HSE06 hybrid DFT gives antisite B on the N sublattice in c-boron nitride (charge 0, spin 1, about Cs symmetry, nucleus: B with 3 N at 1.53 to 1.55 Å and 1 B at 1.73 Å, 1.73 Å from the atom with the most spin, mean of 2 alike) (remark: the ground state is unsure) a ¹¹B quadrupolar coupling constant CQ of 0.41 MHz, an EFG asymmetry parameter η of 0.44, a spin density integrated over the atom's Voronoi cell of 0.265 electrons, a s-projected spin magnetization within the atom's PAW sphere of 0.026 electrons and a PAW-sphere p spin population of the atom of 0.175 electrons.